Computed values

Crystal  Case  Theory  Remark  Binding energy (positive if bound) relative to 2 separate atoms of interstitial F 3.4 Å into the monoclinic HfO2 (Fermi level at the CBM of monoclinic HfO2) [eV]
O vacancy with 2 added F atoms near the monoclinic HfO$_2$(001)/amorphous SiO$_2$ interface  1.5 Å into the monoclinic HfO2 from interface 1  hybrid DFT (HSE06)  one site in one model; not checked against measurements  2.02